{"formula": "Mg₃NH₃", "sg": "Pm-3m", "case": "neutral V_N center, 56-atom cell", "xc": "r2SCAN+D3(BJ)", "max. atomic spin moment ms [Bohr magnetons]": 0.024}
{"formula": "CoZn", "sg": "P6/mmm", "case": "(10-10) surface, 11.3 Å film", "xc": "GGA-PBE", "vacuum work function [eV]": 4.5}
{"formula": "(11-20)-oriented ordered Mg₀.₅Cd₀.₅S surface", "sg": "R3m", "case": "6.1 Å film", "xc": "GGA-PBEsol", "surface energy σ [J/m2]": 0.6}
{"formula": "testibiopalladite (PdSbTe)", "xc": "GGA-PBEsol", "E_f [eV/atom]": -0.4}
{"formula": "YCoC₂", "sg": "Amm2", "xc": "revPBE", "calculated bandgap [eV]": 0.0}
{"formula": "(11-20)-oriented GaAl₂As₃ surface", "sg": "P3m1", "case": "4.0 Å film", "xc": "r²SCAN", "VBM depth below vacuum [eV]": 5.8}
{"formula": "delta′-NbN", "xc": "GGA-PBEsol", "electronic density of states near the Fermi level (within about 0.4 eV) [states/eV per atom]": 0.209}
{"formula": "WMoSSe₃", "sg": "Pmn2₁", "case": "neutral V_Se center (site 3 of 3), 24-atom cell, from the pure elements", "xc": "r2SCAN+rVV10", "remark": "doubtful: it includes the strain energy of another functional's geometry", "energy of formation [eV]": 3.4}